Formula & Symmetry & Functional & Result & experiment \\
\hline
FePt2Zn & P4/mmm & r2SCAN meta-GGA & density 15.04 g/cm^3; ΔE vs. competing phases 47 meV atom⁻¹; E$_{coh}$ per atom 4.81 eV/atom; density of states at the Fermi energy 0.72 per eV per atom & - \\
Mn$_{3}$O$_{10}$P$_{2}$ & P$\bar{1}$ & r2SCAN+U & density 3.83 g/cm^3 & - \\
V$_{2}$CrO$_{6}$ & P4$_{2}$nm & r2SCAN+U & density 4.73 g/cm^3; ΔE vs. competing phases 41 meV atom⁻¹ & - \\
RuBaKO$_{4}$ & I4mm & r2SCAN meta-GGA & density 5.50 g/cm^3; ΔE vs. competing phases 11 meV atom⁻¹; E$_{coh}$ per atom 4.84 eV/atom & - \\
Zn$_{3}$IrCa$_{2}$ & R$\bar{3}$m & r2SCAN+rVV10 & density 7.15 g/cm^3; E$_{coh}$ per atom 3.24 eV/atom; density of states at the Fermi energy 0.57 per eV per atom & - \\
LiIO3 & Pna21 & r2SCAN meta-GGA & density 4.24 g/cm^3; ΔE vs. competing phases -64 meV atom⁻¹; E$_{coh}$ per atom 3.27 eV/atom & LiIO3 (P63): density = 4.502 g/cm³ (305 K) \\
Al$_{2}$ZnTe$_{4}$ & I$\bar{4}$2m & r2SCAN+rVV10 & density 4.93 g/cm^3; E$_{coh}$ per atom 3.29 eV/atom & Al2ZnTe4 (phase not stated): density = 4.95 g/cm³ (structure assignment uncertain) \\
AcNaO$_{2}$ & C2/c & r2SCAN meta-GGA & density 6.42 g/cm^3; ΔE vs. competing phases 36 meV atom⁻¹; E$_{coh}$ per atom 5.33 eV/atom & - \\